Calculated properties

Compound & System & Method & Remark & Arrhenius activation energy of the reaction from the adsorbed state at 250 °C [eV] & lg(A/s⁻¹) for the forward reaction of the adsorbed reactant, T = 250 °C & Decadic logarithm of the rate coefficient in s⁻¹ for reaction out of the adsorbed state at 250 °C & log10 of the rate constant of the reverse reaction in s⁻¹ at 250 °C & log10 of the reactive sticking probability at 250 °C \\
\hline
bare amorphous HfO2 & reaction Ru(dmbd)(CO)3 → Ru(dmbd)(CO)2* + CO (Ru(dmbd)(CO)3 = tricarbonyl(2,3-dimethylbutadiene)ruthenium), 1.19 nm² cell, gas at 10 Pa & transition-state theory on r2SCAN+rVV10 & this method missed its lab check on sticking probabilities; a lower path may exist; one patch of a glass that a learned potential made & 1.31 & 12.1 & -0.5 & 9.3 & -7.1 \\